First-principles data

At the r2SCAN+rVV10 on rescaled r2SCAN geometries level, a neutral Al vacancy (V_Al) in Al3Nb (space group I4/mmm) (minimum over inequivalent Al sites, μ_Al from pure Al) (remark: not checked against measurements) shows a formation energy of 2.51 eV. At the PBE0-D3(BJ) on r2SCAN+rVV10 geometries level, the reaction Al-O + NH3 → Al-NH2 + H-O of one molecule with one Al-O bond in amorphous phase of Zr2Al2O7 (at one 1.83 Å bond between the attacked Al (bonded to 5 O) and the leaving O (bonded to 2 Al and 1 Zr, at 111° and 127° to the bond), selected for its low transition state) (remark: a learned potential made the glass) shows a calculated gap of the cell at Γ (before the molecule comes) of 5.81 eV and a calculated gap of the cell at Γ (with the molecule beside it, before it reacts) of 5.84 eV. According to ωB97M-V/SMD//B3LYP-D4 with no outer waters, [InF5(H2O)]²⁻(aq) (singlet octahedral complex) has a HOMO energy of -11.161 eV, a LUMO energy (may be a diffuse state) of 0.462 eV, a continuum solvation energy of -920.4 kJ/mol and a dipole moment (about the center of mass) of 9.02 D. According to DFT (r2SCAN), Ir (space group Fm-3m) ([111] compression with full transverse and shear relaxation) (remark: past the first instability in r2SCAN) has a volume change (at 10% compressive strain) of -4.0 %, a volume change (at 12% compressive strain) of -3.9 %, a volume change (at 14% compressive strain) of -3.0 %, a volume change (at 14.5% compressive strain) of -2.7 %, a volume change (at 16% compressive strain) of -1.4 % and a volume change (at 18% compressive strain) of 6.7 %. According to HISS, a N vacancy paired with Sc on the Ga site (V_N–Sc_Ga) in wurtzite GaN (space group P63mc) (spin state with total moment 0 μB for defect charge +1 and 1 μB for defect charge 0) has a mass-weighted displacement ΔQ between the charge states (+1/0) of 2.34 amu^½ Å and a largest displacement of an atom between the charge states (+1/0) of 0.13 Å. At the DFT (r2SCAN) level, an O vacancy near the interface of amorphous HfO2 on amorphous In3GaZn2O8 (2.0 Å into the amorphous HfO2 from interface 1, total charge +2, reaction: H in the O vacancy + H on a nearby anion → the vacancy + H2) (remark: one path at one site in one model; not checked against measurements) shows a forward barrier of 0.47 eV, a reverse barrier of 0.25 eV and a reaction energy (final less initial state) of 0.22 eV. At the DFT (r2SCAN) level, the Mo interstitial (Mo_i) in 4H-CSi (spin state with total moment 1 μB for defect charge +1 and 0 μB for defect charge 0) (remark: such values missed their lab check) shows a relaxation energy (charge +1, from the geometry of charge 0) of 0.39 eV, a Huang Rhys factor (charge +1, from the geometry of charge 0) of 7.6, an effective phonon energy (charge +1, along the +1/0 configuration coordinate) of 43 meV, a relaxation energy (charge 0, from the geometry of charge +1) of 0.36 eV, a Huang Rhys factor (charge 0, from the geometry of charge +1) of 6.5 and an effective phonon energy (charge 0, along the +1/0 configuration coordinate) of 46 meV. At the DFT (r2SCAN) level, HfO2 (space group P21/c) (baddeleyite structure, axes a < b < c, β = 100°, in shear on (011) along [100], other stresses relaxed) (remark: past the peak, where the crystal may have given way) shows a strain energy (at 12.2% shear strain) of 52.4 meV/atom. At the RPBE//rev-vdW-DF2 level, HCOOH(a) → HCOO(a) + H(a) on the Mo(110) surface with a preadsorbed oxygen density of 6.2 atoms/nm² (periodic surface cell of 1.12 square nanometres) (remark: the barrier may be too high, as the path starts above the reactants' lowest state) shows a reverse activation barrier from the separately adsorbed products of 1.36 eV and an energy of the transition state less that on the clean surface, both relative to the gas of 0.19 eV. According to HSE06 on r2SCAN geometries, an O atom (bonded to 4 Zn at 1.98 to 2.08 Å) in amorphous Ga-Zn oxide (Ga:Zn = 1:5) (defect-free, quenched sample 2) (remark: such values missed their lab check; a learned potential made the glass) has a quadrupole coupling C_Q of ¹⁷O of -2.94 MHz. At the DD-PBE0 on HSE06 geometries level, S on the O site (S_O) in GaInO4Zn (space group P2/m) (Ga and Zn ordered in rows, charge +3, spin 1/2, on the O site with 3 In and 1 Zn at a mean 2.12 Å, about C1 symmetry, nucleus: Ga with 5 O at 1.86 to 2.15 Å, 4.13 Å from the atom with the most spin) (remark: this charge is never the stable one) shows a quadrupole coupling eQVzz/h of ⁶⁹Ga of 10.0 MHz and a net spin on the atom (in its Voronoi cell) of 0.000 electrons. At the HSE06 on r2SCAN+rVV10 geometries level, Ga-doped polar orthorhombic ZrO2 (Pca2₁) with Ga on 6.25% of cation sites and charge-compensating vacancies on 1.56% of O sites ((001) film, -2% epitaxial strain, one Zr30Ga2O63 SQS supercell) (remark: not checked against measurements) shows a calculated band gap (counting any defect levels) of 5.25 eV. According to r2SCAN+rVV10, O3 on unpassivated NiAl(110) (coverage 1.08 per nm², reacted: split into 3 × O (on Al and Ni), 2 O-O bonds opened) (remark: this method missed its lab check; other products may be lower) has a reactive adsorption energy from the gas (negative if exothermic) of -12.00 eV. At the rev-vdW-DF2 level, H loss from cyclo[C(CH2CH3)CH2CH2CH2CH]* to the surface, giving cyclo[C(CH2CH3)CH2CH2CHCH]* + H*, on Co(0001) (remark: this method missed its lab check) shows an activation barrier from the adsorbed reactant of 0.36 eV and an energy of the transition state relative to the gas-phase reactant of -0.76 eV. According to DD-PBE0 on HSE06 geometries, Fe on the Si site (Fe_Si) in beta-N4Si3 (charge -2, spin 2, about Cs symmetry, nucleus: N with 2 Si at 1.64 to 1.65 Å and 1 Fe at 1.95 Å, 1.95 Å from the atom with the most spin, mean of 2 alike) has an isotropic ¹⁴N hyperfine coupling a of 1.39 MHz, an axial ¹⁴N hyperfine coupling b (A∥ = a + 2b) of -0.50 MHz, a quadrupole coupling eQVzz/h of ¹⁴N of 1.11 MHz and a net spin on the atom (in its Voronoi cell) of 0.065 electrons. According to ωB97M-V//r2SCAN+rVV10, the reaction O-Hf(C5H5)(NMe2)2* + iPrOH → O-Hf(C5H5)(NMe2)(OiPr)* + HNMe2 (co-reactant's ligand exchange; following O-H* + HfCp(NMe2)3 → O-Hf(C5H5)(NMe2)2* + HNMe2; the grafted Hf is bonded to one O of the surface) on α-cristobalite SiO2(101) surface with a single-silanol density of 4.9 nm⁻² (1.63 nm² simulation cell) (remark: not checked against measurements) has an adsorption energy before reaction (negative if bound) of -0.91 eV and a reaction energy (from the separated reactants to the separated products, at the best site found) of -0.92 eV. According to harmonic transition-state theory on rev-vdW-DF2, the reaction AlH(iPr-amd)* → Al(iPr-amd)* + H* on Al-terminated θ-CuAl2(001) (iPr-amd: N,N'-diisopropylacetamidinate) (remark: this method missed its lab check on barriers) has a log10 of the forward rate constant in s⁻¹ (200 °C) of 8.7, a log10 of the forward rate constant in s⁻¹ (300 °C) of 9.9, a log10 of the forward rate constant in s⁻¹ (400 °C) of 10.7 and a log10 of the backward rate constant in s⁻¹ (300 °C, per site at unit coverages) of 12.5. At the r2SCAN+rVV10 with PBEsol's Born charges and ε∞ level, anatase-type TiO2 with Ge occupying 1 of the Ti sites in 8 formula units (stress-free, space group P-42m, the ideal anatase cell's axes a ≤ b, single domain at 0 K and fixed strain) (remark: this method missed its lab check) shows a permittivity between fields of ±1 MV/cm (along b) of 42.9, a polarization induced by 1 MV/cm (along b) of 3.71 μC/cm² and an energy density stored at 1 MV/cm (along b) of 1.85 J/cm³. At the r2SCAN ΔSCF on r2SCAN+rVV10 geometries level, a surface Si atom (bonded to 2 Si and Ge, and to F of the adsorbate; 2.9 Å below the adsorbate-free surface's top heavy atom) beside reacted ClF3 (split into Cl (on Si) and 3 × F (on Si)) on Si0.5Ge0.5(100)-(2×1):H with one H per dimer atom (coverage = 0.82/nm2) (remark: one random arrangement of the alloy; other products may be lower) shows a core-level Si 2p3/2 binding energy (from the vacuum level of the adsorbate-free surface, calibrated to one measured line) of 104.99 eV, a core-level Si 2p3/2 binding-energy shift (relative to the substrate's own line) of 1.04 eV, an initial-state part of the Si 2p3/2 shift (relative to the substrate's own line) of 0.68 eV and a final-state (screening) part of the Si 2p3/2 shift (relative to the substrate's own line) of 0.36 eV. At the scalar-relativistic r2SCAN level, a pair of neutral Ge and Rh atoms in vacuum (μ < 0 if Rh is δ−, lowest-energy electronic solution found) shows a dipole moment (1.3 Å apart) of -1.56 D, a dipole moment (1.4 Å apart) of -1.08 D, a dipole moment (1.5 Å apart) of -0.62 D, a dipole moment (1.6 Å apart) of -0.23 D, a dipole moment (1.8 Å apart) of 0.24 D and a dipole moment (2 Å apart) of 0.43 D. According to rev-vdW-DF2, MgCp2 adsorbed on bare Rh(111) (coverage 1.01 per nm², intact) (remark: partly dissociated, with a bond stretched by over 18%; at best metastable, as a reacted form is lower in r2SCAN+rVV10) has a shortest bond from adsorbate Mg to surface Rh of 2.62 Å. According to DFT (r2SCAN), AsNiTi (space group Pnma) (at the r2SCAN equilibrium geometry, lattice constants ordered b < a < c) has a product ρλ of resistivity and mean free path (constant mean free path, along a) of 15.5 ×10⁻¹⁶ Ω m², a product ρλ of resistivity and mean free path (constant mean free path, along b) of 28.6 ×10⁻¹⁶ Ω m², a product ρλ of resistivity and mean free path (constant mean free path, along c) of 23.1 ×10⁻¹⁶ Ω m² and a product ρλ of resistivity and mean free path (constant mean free path, from the conductivity's mean over directions) of 21.0 ×10⁻¹⁶ Ω m². According to r2SCAN+rVV10, HfCl4 adsorbed on W(110), with half a layer of O in threefold hollows (2×1) (coverage 0.88 per nm², intact) (remark: partly dissociated, with a bond stretched by over 18%; at best metastable, as a reacted form is lower in r2SCAN+rVV10) has a deformation energy of the surface of 0.58 eV, a deformation energy of the adsorbate of 2.64 eV, an interaction energy of the deformed adsorbate and surface of -5.39 eV, a nonlocal dispersion term of the adsorption energy of -0.78 eV, a zero-point energy change on adsorption of 0.02 eV and a highest harmonic wavenumber of the adsorbate of 379 cm-1. According to one-shot HSE06 on r2SCAN+rVV10 orbitals and geometries, a t-Hf0.5Zr0.5O2 (110) slab in vacuum (P42/nmc, 6 cation layers) (indexed on a 3.6 × 3.6 × 5.2 Å cell, Hf and Zr in alternate planes, 2×1 cell, bare, held to its symmetry) (remark: this method missed its lab check; keeps its phase only while its symmetry is held; the k-mesh can miss a band edge) has an ionisation energy (from the bulk band edge, mean of both faces) of 8.88 eV. According to DD-r2SCAN, Ca on Ga's site in beta-Ga2O3 (space group C2/m) (in its lowest form at each charge) (remark: not checked against measurements) has a lowest principal value of the elastic dipole (positive if it expands the crystal) (charge -1, Fermi level at the valence band top) of 13.1 eV, a middle principal value of the elastic dipole (positive if it expands the crystal) (charge -1, Fermi level at the valence band top) of 14.9 eV and a highest principal value of the elastic dipole (positive if it expands the crystal) (charge -1, Fermi level at the valence band top) of 18.5 eV. At the PBEsol + Landauer transport level, an interstitial oxygen impurity at a Σ5 [001](310) symmetric tilt boundary in RuAl (CsCl structure) (solute coverage of 1.18 nm⁻²) (remark: the same calculation in r2SCAN missed its lab check on pure metals' clean boundaries) shows a specific resistance added to the clean boundary's of 0.24 fΩ m², a specific resistance of 2.47 fΩ m², a mean electron reflection probability of 76.4 % and a Landauer conductance per area of 0.3089 ×10¹⁵ S/m². At the r2SCAN with HSE06 band edges level, the Ar interstitial (Ar_i) in rutile O2Ti (remark: the carriers may be the host's own; a lower state may be missing; the guest may have taken a host atom's site; the host's gap is unsure; the carriers probably lie mostly on the host's atoms) shows a transition level above valence band (+2/0) of 1.69 eV and a transition level below conduction band (+2/0) of 1.68 eV. According to LAK on r2SCAN geometries, Bi-doped Ge (Fd-3m, 2.0×10²⁰ cm⁻³, 0.463 at.% substitutional Bi) (neutral dopants arranged periodically, fixed undoped r2SCAN cell, without spin-orbit interaction, E_c evaluated at L) (remark: not checked against measurements) has a dopant scattering potential for electrons (rms matrix element times cell volume, between states 1.11 Å⁻¹ apart and 0.03 eV from the band edge) of 110 eV Å³. According to hybrid DFT (HSE06), Se on the O site (Se_O) in rock-salt MgO has a distance from the Se atom to its nearest neighbour, O (charge +4) of 1.76 Å, a displacement of the Se atom from the lattice site (charge +4) of 1.53 Å, a distance from the Se atom to its nearest neighbour, Mg (charge +1) of 2.35 Å and a displacement of the Se atom from the lattice site (charge +1) of 0.00 Å. According to PBE0-D3(BJ), the gas-phase reaction AsH2(OEt) → AsH2(OH) + C2H4 has a magnitude of the transition state's imaginary frequency of 1714 cm-1, a C-H distance in the transition state (breaking bond) of 1.413 Å, a O-C distance in the transition state (breaking bond) of 1.870 Å and a O-H distance in the transition state (forming bond) of 1.231 Å. At the DFT (r2SCAN) level, an O vacancy occupied by a single H atom in amorphous In-Ga-Zn-O (In:Ga:Zn = 2:1:1) (defect charge +1, H bridging Ga and In at 1.71 and 1.96 Å respectively, H to nearest O 2.74 Å) (remark: a learned potential made the glass; this method's wavenumbers just missed their lab check) shows a highest harmonic wavenumber of H of 1424 cm-1 and a Bader charge of H of -0.47 e. At the PBEsol on HSE06 geometries level, Rh on Si's site in diamond cubic Si (space group Fd-3m) (charge 0, spin 1/2, about C3v symmetry, nucleus: Si with 4 Si at 2.35 to 2.36 Å, 3.79 Å from the atom with the most spin, mean of 3 alike) (remark: sensitive to the k-mesh; the isotropic part lacks core polarization) shows an isotropic ²⁹Si hyperfine coupling a of -22.9 MHz and an axial ²⁹Si hyperfine coupling b (A∥ = a + 2b) of -3.17 MHz.